DFT results

TiNb₂As [I-4, No. 82] was studied in PBEsol, where its V/N equals 16.6 Å^3/atom.

an In₂GaPSb₂(11-20) slab [P3m1, No. 156] (8.7 Å thick layer) was studied in WC (remark: doubtful: it includes the strain energy of another functional's geometry), where its surface energy per unit area equals 0.49 J m⁻².